an isolated pair of neutral O and Si atoms (lowest electronic state found, relative to the separate atoms) was studied in scalar-relativistic PBE0 (remark: not checked against measurements), where its interaction energy (0.1 Å apart) equals 8484.9 eV, its interaction energy (0.125 Å apart) equals 5959.2 eV, its interaction energy (0.15 Å apart) equals 4408.0 eV, its interaction energy (0.2 Å apart) equals 2663.7 eV, its interaction energy (0.25 Å apart) equals 1720.3 eV and its interaction energy (0.3 Å apart) equals 1147.3 eV.
an isolated pair of neutral C and Hf atoms (lowest electronic state found, relative to the separate atoms) was studied in scalar-relativistic CCSD(T) (remark: not checked against measurements), where its interaction energy (0.2 Å apart) equals 6928.9 eV, its interaction energy (0.25 Å apart) equals 4204.7 eV, its interaction energy (0.35 Å apart) equals 1847.6 eV, its interaction energy (0.4 Å apart) equals 1277.1 eV, its interaction energy (0.45 Å apart) equals 904.5 eV and its interaction energy (0.5 Å apart) equals 656.4 eV.
Within scalar-relativistic MP2, an isolated neutral Be–Al atom pair (most stable electronic state found, E = 0 for the dissociated atoms) (remark: not checked against measurements) is found to have an interaction energy (1.2 Å apart) of 12.06 eV, an interaction energy (1.3 Å apart) of 8.651 eV, an interaction energy (1.4 Å apart) of 6.037 eV, an interaction energy (1.5 Å apart) of 4.080 eV, an interaction energy (1.6 Å apart) of 2.667 eV and an interaction energy (1.8 Å apart) of 1.052 eV.
an isolated neutral As–Ta atom pair (most stable electronic state found, E = 0 for the dissociated atoms) was studied in scalar-relativistic ωB97M-V (remark: not checked against measurements; lacks spin-orbit coupling, which matters here), where its interaction energy (1 Å apart) equals 185.7 eV, its interaction energy (1.1 Å apart) equals 117.9 eV, its interaction energy (1.2 Å apart) equals 75.22 eV, its interaction energy (1.3 Å apart) equals 48.36 eV, its interaction energy (1.4 Å apart) equals 30.88 eV and its interaction energy (1.5 Å apart) equals 19.10 eV.
Within scalar-relativistic PBE0, an isolated neutral V–In atom pair (most stable electronic state found, E = 0 for the dissociated atoms) (remark: not checked against measurements) is found to have an interaction energy (0.25 Å apart) of 11460.5 eV, an interaction energy (0.3 Å apart) of 7396.0 eV, an interaction energy (0.35 Å apart) of 4978.6 eV, an interaction energy (0.4 Å apart) of 3481.7 eV, an interaction energy (0.45 Å apart) of 2514.4 eV and an interaction energy (0.5 Å apart) of 1867.2 eV.
Within scalar-relativistic CCSD(T), an isolated neutral C–Pd atom pair (most stable electronic state found, E = 0 for the dissociated atoms) (remark: not checked against measurements) is found to have an interaction energy (0.45 Å apart) of 770.3 eV, an interaction energy (0.5 Å apart) of 574.9 eV, an interaction energy (0.6 Å apart) of 326.2 eV, an interaction energy (0.7 Å apart) of 179.6 eV, an interaction energy (0.8 Å apart) of 98.43 eV and an interaction energy (0.9 Å apart) of 53.92 eV.
Within scalar-relativistic ωB97M-V, an isolated pair of neutral As and Tc atoms (lowest electronic state found, relative to the separate atoms) (remark: not checked against measurements) is found to have an interaction energy (1.3 Å apart) of 40.60 eV, an interaction energy (1.4 Å apart) of 24.82 eV, an interaction energy (1.5 Å apart) of 14.36 eV, an interaction energy (1.6 Å apart) of 7.636 eV, an interaction energy (1.8 Å apart) of 0.683 eV and an interaction energy (2 Å apart) of -1.724 eV.
an isolated pair of neutral Rb and Tc atoms (lowest electronic state found, relative to the separate atoms) was studied in scalar-relativistic CCSD(T) (remark: not checked against measurements), where its interaction energy (0.45 Å apart) equals 3325.3 eV, its interaction energy (0.5 Å apart) equals 2369.8 eV, its interaction energy (0.6 Å apart) equals 1301.2 eV, its interaction energy (0.7 Å apart) equals 779.5 eV, its interaction energy (0.8 Å apart) equals 487.9 eV and its interaction energy (0.9 Å apart) equals 309.0 eV.
an isolated neutral Sc–Ir atom pair (most stable electronic state found, E = 0 for the dissociated atoms) was studied in scalar-relativistic Hartree-Fock (remark: not checked against measurements), where its interaction energy (0.7 Å apart) equals 675.1 eV, its interaction energy (0.8 Å apart) equals 389.7 eV and its interaction energy (0.9 Å apart) equals 230.4 eV.
Within scalar-relativistic ωB97M-V, an isolated neutral S–Co atom pair (most stable electronic state found, E = 0 for the dissociated atoms) (remark: not checked against measurements) is found to have an interaction energy (0.5 Å apart) of 836.7 eV, an interaction energy (0.6 Å apart) of 483.4 eV, an interaction energy (0.7 Å apart) of 275.1 eV, an interaction energy (0.8 Å apart) of 154.3 eV, an interaction energy (0.9 Å apart) of 89.64 eV and an interaction energy (1 Å apart) of 54.37 eV.
Within scalar-relativistic PBE0, an isolated neutral N–Tc atom pair (most stable electronic state found, E = 0 for the dissociated atoms) (remark: not checked against measurements) is found to have an interaction energy (0.45 Å apart) of 831.8 eV, an interaction energy (0.5 Å apart) of 617.1 eV, an interaction energy (0.6 Å apart) of 348.9 eV, an interaction energy (0.7 Å apart) of 194.4 eV, an interaction energy (0.8 Å apart) of 105.5 eV and an interaction energy (0.9 Å apart) of 56.19 eV.
Within scalar-relativistic PBE0, an isolated neutral Nb–Sb atom pair (most stable electronic state found, E = 0 for the dissociated atoms) (remark: not checked against measurements) is found to have an interaction energy (0.35 Å apart) of 8264.2 eV, an interaction energy (0.4 Å apart) of 5666.3 eV, an interaction energy (0.45 Å apart) of 4051.6 eV, an interaction energy (0.5 Å apart) of 3005.9 eV, an interaction energy (0.6 Å apart) of 1734.0 eV and an interaction energy (0.7 Å apart) of 1014.6 eV.
Within scalar-relativistic LDA, an isolated neutral Sr–Y atom pair (most stable electronic state found, E = 0 for the dissociated atoms) (remark: not checked against measurements) is found to have an interaction energy (1.3 Å apart) of 63.24 eV, an interaction energy (1.4 Å apart) of 43.43 eV, an interaction energy (1.5 Å apart) of 29.86 eV, an interaction energy (1.6 Å apart) of 20.43 eV, an interaction energy (1.8 Å apart) of 9.482 eV and an interaction energy (2 Å apart) of 4.390 eV.
an isolated neutral K–Sr atom pair (most stable electronic state found, E = 0 for the dissociated atoms) was studied in scalar-relativistic MP2 (remark: not checked against measurements), where its interaction energy (0.9 Å apart) equals 214.3 eV, its interaction energy (1 Å apart) equals 144.3 eV, its interaction energy (1.1 Å apart) equals 100.9 eV, its interaction energy (1.2 Å apart) equals 72.19 eV, its interaction energy (1.3 Å apart) equals 51.33 eV and its interaction energy (1.4 Å apart) equals 37.34 eV.
Within scalar-relativistic MP2, the V + V system (two neutral atoms in free space) (most stable electronic state found, E = 0 for the dissociated atoms) (remark: not checked against measurements; far from CCSD(T), as second order isn't enough) is found to have an interaction energy (1 Å apart) of 45.69 eV, an interaction energy (1.1 Å apart) of 21.95 eV, an interaction energy (1.2 Å apart) of 6.907 eV, an interaction energy (1.3 Å apart) of -1.067 eV, an interaction energy (1.4 Å apart) of -7.297 eV and an interaction energy (1.5 Å apart) of -12.00 eV.
Within scalar-relativistic CCSD(T), an isolated neutral Ni–Zn atom pair (most stable electronic state found, E = 0 for the dissociated atoms) (remark: not checked against measurements) is found to have an interaction energy (0.7 Å apart) of 412.3 eV, an interaction energy (0.8 Å apart) of 249.1 eV, an interaction energy (0.9 Å apart) of 149.8 eV, an interaction energy (1 Å apart) of 91.76 eV, an interaction energy (1.1 Å apart) of 56.81 eV and an interaction energy (1.2 Å apart) of 35.11 eV.
an isolated neutral Rb–Pt atom pair (most stable electronic state found, E = 0 for the dissociated atoms) was studied in scalar-relativistic Hartree-Fock (remark: not checked against measurements; lacks spin-orbit coupling, which matters here), where its interaction energy (1.1 Å apart) equals 150.4 eV, its interaction energy (1.2 Å apart) equals 95.81 eV, its interaction energy (1.3 Å apart) equals 61.54 eV, its interaction energy (1.4 Å apart) equals 39.63 eV, its interaction energy (1.5 Å apart) equals 25.46 eV and its interaction energy (1.6 Å apart) equals 16.29 eV.
Within scalar-relativistic LDA, an isolated neutral Fe–Mo atom pair (most stable electronic state found, E = 0 for the dissociated atoms) (remark: not checked against measurements) is found to have an interaction energy (0.6 Å apart) of 971.0 eV, an interaction energy (0.7 Å apart) of 522.6 eV, an interaction energy (0.8 Å apart) of 286.5 eV, an interaction energy (0.9 Å apart) of 162.1 eV, an interaction energy (1 Å apart) of 92.89 eV and an interaction energy (1.1 Å apart) of 52.37 eV.
an isolated neutral Cl–Hf atom pair (most stable electronic state found, E = 0 for the dissociated atoms) was studied in scalar-relativistic r²SCAN (remark: not checked against measurements; lacks spin-orbit coupling, which matters here), where its interaction energy (1 Å apart) equals 128.9 eV, its interaction energy (1.1 Å apart) equals 83.28 eV, its interaction energy (1.2 Å apart) equals 54.38 eV, its interaction energy (1.3 Å apart) equals 34.38 eV, its interaction energy (1.4 Å apart) equals 21.03 eV and its interaction energy (1.5 Å apart) equals 11.97 eV.
Within scalar-relativistic LDA, an isolated neutral Ge–Pd atom pair (most stable electronic state found, E = 0 for the dissociated atoms) (remark: not checked against measurements) is found to have an interaction energy (0.7 Å apart) of 668.1 eV, an interaction energy (0.8 Å apart) of 408.0 eV, an interaction energy (0.9 Å apart) of 255.1 eV, an interaction energy (1 Å apart) of 159.8 eV, an interaction energy (1.1 Å apart) of 98.20 eV and an interaction energy (1.2 Å apart) of 59.28 eV.
an isolated pair of neutral Br and Sr atoms (lowest electronic state found, relative to the separate atoms) was studied in scalar-relativistic Hartree-Fock (remark: not checked against measurements), where its interaction energy (1.3 Å apart) equals 62.84 eV, its interaction energy (1.4 Å apart) equals 44.72 eV, its interaction energy (1.5 Å apart) equals 31.94 eV, its interaction energy (1.6 Å apart) equals 22.11 eV, its interaction energy (1.8 Å apart) equals 9.613 eV and its interaction energy (2 Å apart) equals 2.853 eV.
an isolated neutral Si–Se atom pair (most stable electronic state found, E = 0 for the dissociated atoms) was studied in scalar-relativistic MP2 (remark: not checked against measurements), where its interaction energy (1.8 Å apart) equals -4.452 eV and its interaction energy (2 Å apart) equals -5.645 eV.
an isolated neutral Ni–Ba atom pair (most stable electronic state found, E = 0 for the dissociated atoms) was studied in scalar-relativistic LDA (remark: not checked against measurements), where its interaction energy (0.7 Å apart) equals 701.2 eV, its interaction energy (0.8 Å apart) equals 413.7 eV, its interaction energy (0.9 Å apart) equals 243.0 eV, its interaction energy (1 Å apart) equals 143.7 eV, its interaction energy (1.1 Å apart) equals 85.97 eV and its interaction energy (1.2 Å apart) equals 51.64 eV.
Within scalar-relativistic r²SCAN, an isolated neutral Br–Cs atom pair (most stable electronic state found, E = 0 for the dissociated atoms) (remark: not checked against measurements) is found to have an interaction energy (0.7 Å apart) of 953.3 eV, an interaction energy (0.8 Å apart) of 580.9 eV, an interaction energy (0.9 Å apart) of 368.8 eV, an interaction energy (1 Å apart) of 245.0 eV, an interaction energy (1.1 Å apart) of 168.0 eV and an interaction energy (1.2 Å apart) of 117.1 eV.
Within scalar-relativistic PBE0, an isolated neutral Ti–Hg atom pair (most stable electronic state found, E = 0 for the dissociated atoms) (remark: not checked against measurements) is found to have an interaction energy (2.2 Å apart) of 1.174 eV, an interaction energy (2.4 Å apart) of 0.260 eV and an interaction energy (2.6 Å apart) of -0.116 eV.
Within scalar-relativistic PBE0, an isolated neutral Tc–La atom pair (most stable electronic state found, E = 0 for the dissociated atoms) (remark: not checked against measurements) is found to have an interaction energy (1.4 Å apart) of 32.45 eV, an interaction energy (1.5 Å apart) of 17.34 eV, an interaction energy (1.6 Å apart) of 7.936 eV, an interaction energy (1.8 Å apart) of -1.014 eV and an interaction energy (2 Å apart) of -3.648 eV.
an isolated pair of neutral Cd and Tl atoms (lowest electronic state found, relative to the separate atoms) was studied in scalar-relativistic PBE0 (remark: not checked against measurements; lacks spin-orbit coupling, which matters here), where its interaction energy (2 Å apart) equals 4.972 eV, its interaction energy (2.2 Å apart) equals 1.970 eV, its interaction energy (2.4 Å apart) equals 0.619 eV, its interaction energy (2.6 Å apart) equals 0.027 eV and its interaction energy (2.8 Å apart) equals -0.209 eV.
Within scalar-relativistic LDA, an isolated neutral Ar–Y atom pair (most stable electronic state found, E = 0 for the dissociated atoms) (remark: not checked against measurements) is found to have an interaction energy (2 Å apart) of 2.967 eV, an interaction energy (2.2 Å apart) of 1.231 eV, an interaction energy (2.4 Å apart) of 0.474 eV, an interaction energy (2.6 Å apart) of 0.164 eV, an interaction energy (2.8 Å apart) of 0.039 eV and an interaction energy (3 Å apart) of -0.014 eV.
Within scalar-relativistic CCSD(T), an isolated neutral O–V atom pair (most stable electronic state found, E = 0 for the dissociated atoms) (remark: not checked against measurements) is found to have an interaction energy (0.125 Å apart) of 9194.4 eV, an interaction energy (0.15 Å apart) of 6717.5 eV, an interaction energy (0.2 Å apart) of 3871.1 eV, an interaction energy (0.25 Å apart) of 2401.2 eV, an interaction energy (0.3 Å apart) of 1586.9 eV and an interaction energy (0.35 Å apart) of 1107.0 eV.
the Ne + Ne system (two neutral atoms in free space) (most stable electronic state found, E = 0 for the dissociated atoms) was studied in scalar-relativistic CCSD(T) (remark: the same calculation in r2SCAN missed its lab check on noble gases' repulsion below 80 eV), where its interaction energy (0.35 Å apart) equals 733.8 eV, its interaction energy (0.4 Å apart) equals 515.1 eV, its interaction energy (0.45 Å apart) equals 368.9 eV, its interaction energy (0.5 Å apart) equals 269.6 eV, its interaction energy (0.6 Å apart) equals 153.3 eV and its interaction energy (0.7 Å apart) equals 95.69 eV.
an isolated pair of neutral N and Sr atoms (lowest electronic state found, relative to the separate atoms) was studied in scalar-relativistic LDA (remark: not checked against measurements), where its interaction energy (1 Å apart) equals 39.92 eV, its interaction energy (1.1 Å apart) equals 22.83 eV, its interaction energy (1.2 Å apart) equals 12.76 eV, its interaction energy (1.3 Å apart) equals 6.761 eV, its interaction energy (1.4 Å apart) equals 3.078 eV and its interaction energy (1.5 Å apart) equals 0.739 eV.
Within scalar-relativistic MP2, an isolated neutral Cl–Ru atom pair (most stable electronic state found, E = 0 for the dissociated atoms) (remark: not checked against measurements) is found to have an interaction energy (0.8 Å apart) of 290.2 eV, an interaction energy (0.9 Å apart) of 173.8 eV, an interaction energy (1 Å apart) of 105.1 eV, an interaction energy (1.1 Å apart) of 64.02 eV, an interaction energy (1.2 Å apart) of 39.21 eV and an interaction energy (1.3 Å apart) of 23.62 eV.